- ordered Sr0.25Ca0.75Cu in P3m1, uniaxial [1-100] strain of -2%: PBEsol mean atomic volume 26 A^3/atom
- K4CdAsP in R3m, at the lattice parameters of K4ZnAsP: SCAN calculated band-gap energy 1.2 eV
- Cs2USe4 in I4/mmm: r2SCAN hole eff. mass (directional harmonic avg.) 0.678 m_e
- Mn3CoIn4 in P4/mmm: PBEsol density of states within about 0.2 eV of the Fermi energy 0.660 states/eV per atom, spin polarisation in the vicinity of the Fermi level -19.74 %, largest local spin magnetic moment μ_spin 2.935 Bohr magnetons, magnetocrystalline anisotropy energy E_MCA (positive favors an easy axis) 0.205 meV/atom, E_MCA/V (easy axis positive) 2.057 MJ/m³, orbital magnetic moment of the most magnetic element 0.021 Bohr magnetons
- Ag5FCl4 in I4/mmm: WC lowest ω_opt(Γ) (< 0 if imaginary) -37.97 cm^-1
- Hf5Bi4 in I4/m, -0.8% biaxial strain in the (001) plane: r2SCAN unit-cell parameter a 10.98 Å, unit-cell parameter c 3.882 Å, calculated density 12.27 g/cm³, ⟨dNN⟩ 3.001 Å, shortest Hf–neighbor distance in the first coordination shell 2.984 Å, maximum first-shell Hf–neighbour separation r_max 3.882 Å
- Ru2CoNiAl4 in P4/mmm, ordered P4/mmm structure with 33% unlike-atom pairs: r2SCAN unit-cell parameter a 4.163 Å, unit-cell parameter c 5.754 Å, calculated density 7.122 g/cm³, ⟨dNN⟩ 2.525 Å
- NbCoNi2Al4 in P4/mmm: PBEsol mean atomic volume 13 A^3/atom
- SrTlO3 in Pm-3m: optB88-vdW mean atomic volume 16 A^3/atom
- ZrMnNi6 in P4/mmm: r²SCAN+rVV10 mean atomic volume 12 A^3/atom
- Mn6ZnSnN2 in P4/mmm: PBEsol mean atomic volume 11 A^3/atom
- NiCu4Al2 in R-3m, +2.4% axial strain along [11-20] at fixed cross-section: EAM (force field) strain energy per atom 2.458 meV/atom, applied uniaxial stress (σ > 0 for tension) 2.472 GPa